formula	space group	case	method	remark	result
Ca3Ge4Ru4	I-43m	neutral ruthenium vacancy (V_Ru), 44-atom cell	DFT (r2SCAN)	-	mean outward shift of the defect site's first shell of neighbours 0.064 Å; largest shift of a host atom 0.122 Å
BaPdSb2	P2_1/m	neutral barium vacancy (V_Ba), 32-atom cell	DFT (r2SCAN)	-	mean outward shift of the defect site's first shell of neighbours -0.026 Å; largest shift of a host atom 0.107 Å
Ag4Al3	R3	neutral silver vacancy (V_Ag) (site 1 of 2), 28-atom cell	DFT (r2SCAN)	-	mean outward shift of the defect site's first shell of neighbours -0.047 Å; largest shift of a host atom 0.111 Å
LaInAl	P31m	neutral In-on-Al antisite (next to 6 In and 3 La), 27-atom cell	DFT (r2SCAN)	-	mean outward shift of the defect site's first shell of neighbours 0.064 Å; largest shift of a host atom 0.081 Å
C2MoTaV	R3m	neutral molybdenum vacancy (Vac_Mo), 35-atom cell	DFT (r2SCAN)	-	mean outward shift of the defect site's first shell of neighbours -0.006 Å; largest shift of a host atom 0.065 Å
Al4InN8Sc3	Cm	neutral scandium vacancy (V_Sc) (site 1 of 3), 32-atom cell	DFT (r2SCAN)	-	mean outward shift of the defect site's first shell of neighbours 0.144 Å; largest shift of a host atom 0.175 Å
RhTe6Cl3	R-3c	neutral Te vacancy, 40-atom cell	r2SCAN+D3(BJ)	-	mean outward shift of the defect site's first shell of neighbours -0.269 Å; largest shift of a host atom 0.878 Å
CsMnO6At	P312	neutral O vacancy, 27-atom cell	DFT (r2SCAN)	-	mean outward shift of the defect site's first shell of neighbours 0.160 Å; largest shift of a host atom 0.580 Å
Pt5S3Se6Te	P3m1	neutral selenium antisite on the sulfur site (Se_S) (site 3 of 3), 45-atom cell	r2SCAN+D3(BJ)	-	mean outward shift of the defect site's first shell of neighbours 0.053 Å; largest shift of a host atom 0.066 Å
Br6Cs2MnSr	P-3m1	neutral cesium vacancy (V_Cs), 30-atom cell	DFT (r2SCAN)	-	mean outward shift of the defect site's first shell of neighbours 0.074 Å; largest shift of a host atom 0.234 Å
FeZr	Pm-3m	neutral iron antisite on the zirconium site (Fe_Zr), 32-atom cell	DFT (r2SCAN)	-	mean outward shift of the defect site's first shell of neighbours -0.083 Å; largest shift of a host atom 0.083 Å
CdSSe5Zn5	P3m1	neutral zinc vacancy (V_Zn) (site 5 of 5), 36-atom cell	DFT (r2SCAN)	-	mean outward shift of the defect site's first shell of neighbours -0.076 Å; largest shift of a host atom 0.153 Å
CHfTeZr	P-3m1	neutral tellurium antisite on the hafnium site (Te_Hf), 32-atom cell	DFT (r2SCAN)	-	mean outward shift of the defect site's first shell of neighbours 0.211 Å; largest shift of a host atom 0.223 Å
MgO8Ta2Zr	P2	neutral tantalum vacancy (V_Ta) (site 1 of 2), 24-atom cell	DFT (r2SCAN)	-	mean outward shift of the defect site's first shell of neighbours 0.173 Å; largest shift of a host atom 0.436 Å
Al2RuTi	F-43m	neutral ruthenium antisite on the aluminum site (Ru_Al) (next to 4 Al and 4 Ru), 32-atom cell	DFT (r2SCAN)	-	mean outward shift of the defect site's first shell of neighbours 0.000 Å; largest shift of a host atom 0.056 Å
C2HfSi	Pmc2_1	neutral silicon antisite on the hafnium site (Si_Hf), 32-atom cell	hybrid DFT (HSE06)	-	mean outward shift of the defect site's first shell of neighbours -0.194 Å; largest shift of a host atom 0.243 Å
As7B3Ga4	Cm	neutral gallium vacancy (V_Ga) (site 3 of 4), 42-atom cell	DFT (r2SCAN)	-	mean outward shift of the defect site's first shell of neighbours -0.256 Å; largest shift of a host atom 0.316 Å
Co7Ge6Zr4	Im-3m	neutral germanium vacancy (V_Ge), 34-atom cell	DFT (r2SCAN)	-	mean outward shift of the defect site's first shell of neighbours 0.051 Å; largest shift of a host atom 0.277 Å
InP	-	neutral phosphorus vacancy (V_P), 32-atom cell	DFT (r2SCAN)	-	mean outward shift of the defect site's first shell of neighbours -0.220 Å; largest shift of a host atom 0.220 Å
Au9Mg2	P-1	neutral magnesium vacancy (V_Mg), 33-atom cell	DFT (r2SCAN)	-	mean outward shift of the defect site's first shell of neighbours -0.031 Å; largest shift of a host atom 0.060 Å
Pt3Pd4Au	C2/m	neutral Pd-on-Au antisite, 32-atom cell	DFT (r2SCAN)	-	mean outward shift of the defect site's first shell of neighbours -0.018 Å; largest shift of a host atom 0.026 Å
Mo2Si3Ta2W	C2/c	neutral molybdenum antisite on the silicon site (Mo_Si) (next to 4 Mo, 2 Si and 4 Ta), 32-atom cell	DFT (r2SCAN)	-	mean outward shift of the defect site's first shell of neighbours 0.039 Å; largest shift of a host atom 0.069 Å
As6BGaIn4	P1	neutral arsenic vacancy (V_As) (site 5 of 6), 36-atom cell	DFT (r2SCAN)	doubtful: the result may have an error that comes from the set-up or the analysis	mean outward shift of the defect site's first shell of neighbours 0.737 Å
GaAlBi2	R3m	neutral Ga vacancy, 28-atom cell	DFT (r2SCAN)	-	mean outward shift of the defect site's first shell of neighbours -0.317 Å; largest shift of a host atom 0.332 Å
Co8NiB2Si4	I-42m	neutral Co-on-B antisite, 30-atom cell	DFT-PBEsol	-	mean outward shift of the defect site's first shell of neighbours 0.114 Å; largest shift of a host atom 0.177 Å
BaCl4Pb	P4/mmm	neutral barium antisite on the lead site (Ba_Pb), 24-atom cell	DFT (r2SCAN)	-	mean outward shift of the defect site's first shell of neighbours 0.078 Å; largest shift of a host atom 0.078 Å
Zn8S5SeTe2	P3m1	neutral S vacancy (site 5 of 5), 64-atom cell	hybrid DFT (HSE06)	-	mean outward shift of the defect site's first shell of neighbours -0.197 Å; largest shift of a host atom 0.751 Å
V8W5	R-3m	neutral tungsten vacancy (Vac_W) (15-fold site), 52-atom cell	DFT (r2SCAN)	-	mean outward shift of the defect site's first shell of neighbours 0.013 Å; largest shift of a host atom 0.115 Å
Zr4Ti3N7	P-1	neutral Ti-on-Zr antisite (site 1 of 2), 28-atom cell	DFT (r2SCAN)	-	mean outward shift of the defect site's first shell of neighbours -0.049 Å; largest shift of a host atom 0.096 Å
Al4Ga2InN7	R3m	neutral aluminum vacancy (V_Al) (site 3 of 4), 42-atom cell	DFT (r2SCAN)	-	mean outward shift of the defect site's first shell of neighbours 0.310 Å; largest shift of a host atom 0.337 Å
AlN2Sc	Cm	neutral nitrogen vacancy (V_N) (site 1 of 6), 36-atom cell	DFT (r2SCAN)	-	mean outward shift of the defect site's first shell of neighbours 0.072 Å; largest shift of a host atom 0.096 Å
MgPb7Se8	P-1	neutral lead antisite on the selenium site (Pb_Se) (site 3 of 4), 32-atom cell	DFT (r2SCAN)	-	mean outward shift of the defect site's first shell of neighbours 0.115 Å; largest shift of a host atom 0.292 Å